First-principles data

cubic Ce3AlC (Pm-3m), substitutional tin impurity at the aluminum site, 1/8 substitution; HSE; electronic density of states near the Fermi level (within about 0.4 eV): 0.518 states/eV per atom; spin polarization ratio near the Fermi energy: 11.17 %; total spin magnetic moment of the cell: 24.53 μB; maximum local spin moment: 0.896 μB
VNi2Si3 (R3m), Ge substituting for Si (site 2 of 3), 1 in 12; PET-OMAD-S (machine-learned potential); ΔE_sub: 0.45 eV
orthorhombic SrAg3Al2 (Cmcm), neutral interstitial nitrogen atom, supercell size: 24 atoms; GGA-PBEsol; electronic density of states near the Fermi level (within about 0.4 eV): 0.351 states/eV per atom
triclinic VNICl3 (P-1); rVV10 (remark: doubtful); CBM effective mass: 6.37 m_0
trigonal CaPt3B (P-31m); r²SCAN; a: 5.561 angstrom; unit-cell parameter c: 5.750 angstrom
orthorhombic Sc4In3AlN8 (Pmm2), neutral nitrogen-site vacancy (site 3 of 6), supercell size: 32 atoms; LDA (remark: doubtful); total spin magnetic moment of the cell: 0.000 μB; maximum local spin moment: 0.000 μB
trigonal ZrNiAuAl(10-10) slab (P-3m1), 7.4 Å thin film; r²SCAN; average nearest-neighbor distance: 2.538 angstrom; vertical distance between the film's topmost and bottommost nuclei: 6.212 angstrom; minimum interatomic distance: 2.422 angstrom
monoclinic Ta3Fe3Co5Sn (Cm); MS-PBEl; net magnetic moment μ: 0.64 Bohr magnetons per atom
rhombohedral Ba2ZnAl (R3m), substitutional indium impurity at the aluminum site, 1/7 substitution; r²SCAN; a: 4.580 angstrom; unit-cell parameter c: 27.53 angstrom; avg. dopant–NN distance (3 neighbors): 2.751 angstrom; lattice volume change on a per-atom basis: 1.262 %
CaY2Al9 (R-3m); optB88-vdW; electronic density of states near the Fermi level (within about 0.4 eV): 0.462 states/eV per atom
orthorhombic ScOBr (scandium oxide bromide) (Pmmn); r2SCAN+D3(BJ) (remark: doubtful); CBM effective mass: 1.62 m_0
alpha-Ta2C (P-3m1), Rh substituting for Ta, 1 in 18; optPBE-vdW; electronic density of states near the Fermi level (within about 0.4 eV): 0.351 states/eV per atom